Calculated properties

RPBE run on W (Im-3m), ordered alloy formed by replacing 1 out of every 16 W atoms with Si, uncharged W15Si ordered cell, symmetry Pm-3m, pulled along [100] under uniaxial stress (remark: not checked against measurements; earlier instabilities weren't tested) finished: ideal tensile strength (first peak of the true stress) = 22.5 GPa, engineering tensile strain at the peak stress = 13.6 %, change in the ideal tensile strength from the pure host's = -17.8 %
PBEsol run on Ru (P63/mmc), ordered alloy with Os on 1 of 16 Ru sites, neutral Ru15Os cell of symmetry P-6m2, in tension along [0001], other stresses relaxed (remark: not checked against measurements; earlier instabilities weren't tested; the pure host has one before its peak) finished: ideal tensile strength (first peak of the true stress) = 47.0 GPa, engineering tensile strain at the peak stress = 10.6 %
RPBE run on cubic ScN (Fm-3m), under [110] uniaxial tensile stress (remark: the same calculation in r2SCAN missed its lab check; in r2SCAN an instability sets in before the peak) finished: ideal tensile strength (first peak of the true stress) = 39.7 GPa
RPBE run on TaN (P-62m), ε-phase structure, in tension along [10-10], other stresses relaxed (remark: the same calculation in r2SCAN missed its lab check) finished: ideal tensile strength (first peak of the true stress) = 45.7 GPa
RPBE run on HfN (Fm-3m), in tension along [110], other stresses relaxed (remark: the same calculation in r2SCAN missed its lab check; in r2SCAN an instability sets in before the peak) finished: ideal tensile strength (first peak of the true stress) = 41.1 GPa
PBEsol run on hexagonal MoP (P-6m2), WC structure, under uniaxial tensile stress along [0001] (remark: the same calculation in r2SCAN missed its lab check; in r2SCAN an instability sets in before the peak) finished: ideal tensile strength (first peak of the true stress) = 51.7 GPa
RPBE run on Σ13 (320)[001] symmetric tilt grain boundary in fcc Cu, 0 K tensile test along the GB normal without lateral cell relaxation, 450 eV cutoff, 50-site bicrystal with a minimum width of 3.6 Å and a boundary every 13 Å (remark: not checked against measurements; usually a few % past an instability) finished: ideal tensile strength (the highest normal stress) = 13.2 GPa
r2SCAN run on Σ9 (221)[1-10] STGB in fcc Ir, 0 K tensile test along the GB normal without lateral cell relaxation, 450 eV cutoff, 76-site bicrystal with a minimum width of 5.4 Å and a boundary every 13 Å (remark: not checked against measurements; usually a few % past an instability) finished: ideal tensile strength (the highest normal stress) = 33.0 GPa
RPBE run on cubic AlAs (F-43m), tensile axis [111], superimposed isotropic tension held at 2 GPa, remaining stresses relaxed, with the hydrostatically expanded crystal as the stress and strain reference (remark: not checked against measurements) finished: ideal tensile strength (first peak of the true stress) = 9.80 GPa, engineering tensile strain at the peak stress = 15 %
PBEsol run on hexagonal BeO (P6_3mc), WZ, [10-10] tension, other σij = 0 (remark: the same calculation in r2SCAN missed its lab check) finished: ideal tensile strength (first peak of the true stress) = 39.7 GPa
r2SCAN run on GaAs (F-43m), ordered alloy formed by replacing 1 out of every 8 As atoms with Bi, neutral Ga8As7Bi supercell, space group F-43m, uniaxial tension along [111], all other stress components relaxed (remark: not checked against measurements; earlier instabilities weren't tested) finished: ideal tensile strength (first peak of the true stress) = 11.4 GPa, engineering tensile strain at the peak stress = 15 %, change in the ideal tensile strength from the pure host's = -13.0 %
RPBE run on tetragonal SiO2 (P4_2/mnm), rutile-type structure, uniaxial tension along [100], other stresses relaxed (remark: the same calculation in r2SCAN missed its lab check; in r2SCAN an instability sets in before the peak) finished: ideal tensile strength (first peak of the true stress) = 24.8 GPa
RPBE run on Ge (Fd-3m), ordered alloy formed by replacing 1 out of every 16 Ge atoms with C, neutral Ge15C supercell, space group F-43m, uniaxial tension along [111], all other stress components relaxed (remark: not checked against measurements; earlier instabilities weren't tested) finished: ideal tensile strength (first peak of the true stress) = 8.07 GPa, engineering tensile strain at the peak stress = 16.9 %, change in the ideal tensile strength from the pure host's = -26.0 %
HSE06 on r2SCAN geometries run on ZnO (P63mc), wurtzite structure, in tension along [10-11], other stresses relaxed (remark: the same calculation in r2SCAN missed its lab check) finished: ideal tensile strength (estimated at r2SCAN's peak strain) = 24.8 GPa
r2SCAN run on cubic NiAl (Pm-3m), under [221] uniaxial tensile stress (remark: this method missed its lab check; in r2SCAN an instability sets in before the peak) finished: ideal tensile strength (first peak of the true stress) = 25.2 GPa, ratio of the ideal strength to the Young's modulus = 0.094
rev-vdW-DF2 run on hexagonal BN (P6_3/mmc), layered hexagonal form, [2-1-10] tension, lateral stresses zero (remark: the same calculation in r2SCAN+rVV10 missed its lab check; in r2SCAN+rVV10 an instability sets in before the peak) finished: ideal tensile strength (first peak of the true stress) = 112.1 GPa
RPBE run on cubic VN (Fm-3m), under [110] uniaxial tensile stress (remark: the same calculation in r2SCAN missed its lab check; in r2SCAN the structure is unstable, or nearly so, even before it's strained; earlier instabilities weren't tested) finished: ideal tensile strength (first peak of the true stress) = 47.7 GPa
PBEsol run on cubic RuSi (Pm-3m), under [211] uniaxial tensile stress (remark: the same calculation in r2SCAN missed its lab check; in r2SCAN an instability sets in before the peak) finished: ideal tensile strength (first peak of the true stress) = 23.6 GPa
r2SCAN run on Sn (I41/amd), white-tin-type structure, in tension along [110], other stresses relaxed (remark: this method missed its lab check) finished: ideal tensile strength (first peak of the true stress) = 5.35 GPa, ratio of the ideal strength to the Young's modulus = 0.069
RPBE run on MgAl2O4 (Fd-3m), spinel structure, in tension along [100], other stresses relaxed (remark: the same calculation in r2SCAN missed its lab check; in r2SCAN an instability sets in before the peak) finished: ideal tensile strength (first peak of the true stress) = 19.4 GPa
RPBE run on tetragonal TiAl (P4/mmm), L1₀, uniaxial tension along [100], other stresses relaxed (remark: the same calculation in r2SCAN missed its lab check; in r2SCAN an instability sets in before the peak) finished: ideal tensile strength (first peak of the true stress) = 16.2 GPa
r2SCAN run on tetragonal ZrAl3 (I4/mmm), D0₂₃, [001] uniaxial tensile stress, other stress components relaxed to zero (remark: this method missed its lab check; in r2SCAN an instability sets in before the peak) finished: ideal tensile strength (first peak of the true stress) = 21.3 GPa, ratio of the ideal strength to the Young's modulus = 0.102